Computed values

TlK3F4 (I4/mmm) by HSE06 → mean atomic volume 20.3 Å^3/atom
P3NSe3 (R3) by r²SCAN → high-frequency dielectric constant 7.82